DFT results

BaTiO₃ (perovskite, 8 f.u. cell, 4 Ca in place of Ba, 4 Zr in place of Ti), single stress-free SQS cell, P1, axes a_pc ≤ b_pc ≤ c_pc by PBEsol on r²SCAN+rVV10 geometries (remark: not checked against measurements) → mean Born effective charge of Ba along a 2.69 e, mean Born effective charge of Ba along b 2.71 e, mean Born effective charge of Ba along c 2.84 e, mean Born effective charge of Ca along a 2.56 e, mean Born effective charge of Ca along b 2.58 e, mean Born effective charge of Ca along c 2.51 e